DFT results

Compound  Space group  Case  Functional  Result
fluorite-type SmH₂ (111) surface  -  9.4 Å film  MACE-MPA-0 (machine-learned potential)  surface formation energy 0.82 J/m^2
Ge2Si5C  P3m1  neutral C-on-Si antisite (site 4 of 5), 32-atom cell  WC  electronic DOS in a window of about ±0.4 eV centered on the Fermi energy 0.102 states/eV per atom